Calculated properties

Compound  Space group  System  Theory  Remark  Result  experiment
Cs<sub>2</sub>BeSiTe<sub>4</sub>  C2, No. 5  -  DD-RSH-CAM with spin-orbit coupling  -  calculated electronic band gap 2.88 eV  -
PaHf<sub>2</sub>O<sub>2</sub>N<sub>3</sub>  Cmcm, No. 63  Al atom occupying a Hf lattice site (AlHf)  the study of a defect (r²SCAN, against HSE06's band edges)  -  E<sub>f</sub>(defect) at E<sub>F</sub> = (E<sub>V</sub> + E<sub>C</sub>)/2 for the most favorable chemical potentials 2.86 eV  -
LaY<sub>3</sub>Hf<sub>3</sub>N<sub>8</sub>(0 0 1) surface  Cmc2<sub>1</sub>, No. 36  -  DFT (r2SCAN)  may be polar  surface formation energy 1.46 J/m²  -
TaPd<sub>12</sub>Tl<sub>3</sub>  P4/mmm, No. 123  -  DFT (r2SCAN)  -  modulus of rigidity 55 GPa; elastic modulus (E) 149 GPa  -
Zr<sub>3</sub>InC  Pm-3m, No. 221  -  DFT (r2SCAN)  -  volume per atom 19.1 Å³/atom  -
Na<sub>7</sub>Ba<sub>8</sub>AgTe<sub>8</sub>F<sub>8</sub>  P-42m, No. 111  -  r²SCAN+rVV10  -  heat of formation -2.49 eV per atom  -
NiCuSb<sub>2</sub>  Pnnm, No. 58  -  DFT (r2SCAN)  -  ρ 8.36 g/cc; decomposition energy (negative if stable) 47 meV atom⁻¹; cohesive energy (E<sub>coh</sub>) 3.51 eV per atom; electronic density of states at the Fermi level N(E<sub>F</sub>) 0.48 per eV per atom  -
NbPd  Pnma, No. 62  -  DFT (LDA)  -  heat of formation -0.20 eV per atom  -
Cs<sub>2</sub>UO<sub>4</sub>  I4/mmm, No. 139  -  DFT (r2SCAN)  -  incompressibility 47 GPa  -
La<sub>2</sub>FeAlO<sub>6</sub>  R-3, No. 148  -  hybrid DFT (HSE06)  -  max. atomic moment 4.03 μB; saturation magnetisation μ_0M_s 0.00 T; energy of the lowest non-ferromagnetic order relative to the ferromagnetic state -9 meV per magnetic atom  -
K<sub>2</sub>MgSn  Cmcm, No. 63  -  DFT (r2SCAN)  -  ρ 2.46 g/cc; cohesive energy (E<sub>coh</sub>) 1.90 eV per atom  -
Mg3Zr12O2  P-3c1  -  DFT (r2SCAN)  -  volume per atom 21.0 Å³/atom  -
KTiIO<sub>6</sub>  P312, No. 149  -  r²SCAN+rVV10  -  incompressibility 61 GPa  -
hexagonal WSi<sub>2</sub>  -  -  DFT (r2SCAN)  -  ρ 9.96 g/cc; decomposition energy (negative if stable) 72 meV atom⁻¹; cohesive energy (E<sub>coh</sub>) 6.01 eV per atom  density 10.12 g/cm³ (CrSi2 type (C40), X-ray density)
BaLa6Al2ThN6  Amm2  -  DFT (r2SCAN)  -  incompressibility 79 GPa  -
Ti5AlGeSi8  Amm2  (001) surface  RPBE  -  E<sub>ads</sub>(N) from RPBE -0.71 eV  -